compound, system, functional, remark, result
Al on Ga's site with added H near the interface of amorphous Al2O3 on β-Ga2O3(-201), 2.3 Å into the β-Ga2O3 from interface 1, r²SCAN, one site in one model; its depth differs with its charge; not checked against measurements, binding energy (positive if bound) relative to a free H atom (Fermi level at the VBM of β-Ga2O3) 4.50 eV; binding energy (positive if bound) relative to a free H atom (Fermi level at mid-gap of β-Ga2O3) 2.99 eV; binding energy (positive if bound) relative to a free H atom (Fermi level at the CBM of β-Ga2O3) 1.48 eV
H-decorated V_As near the interface between Al2O3 and cation-terminated In0.5Ga0.5As(001), "2.0 Å into the In0.5Ga0.5As from interface 1, the upper cation-terminated (001) face of In0.5Ga0.5As against Al2O3", r²SCAN, one site in one model; includes a wider rearrangement of the stack; the passivant doesn't stay bonded at the defect; its depth differs with its charge; not checked against measurements, binding energy (positive if bound) relative to a free H atom (charge +1 before and after) 1.86 eV
C on Si's site with added H near the interface of nitrided SiO2 on 4H-SiC(11-20), 0.9 Å into the 4H-SiC from interface 1, HSE06, one site in one model; not checked against measurements, binding energy (positive if bound) relative to a free H atom (charge -1 before and after) 3.78 eV; binding energy (positive if bound) relative to a free H atom (Fermi level at the CBM of 4H-SiC) 3.50 eV
N_O with added H near the a-SiO2/a-InGaZnO4 interface, 6.3 Å into the amorphous InGaZnO4 from interface 2, HISS, one site in one model; includes a wider rearrangement of the stack; an unsure charge correction; the passivant doesn't stay bonded at the defect; not checked against measurements, binding energy (positive if bound) relative to a free H atom (charge +3 before and after) 3.62 eV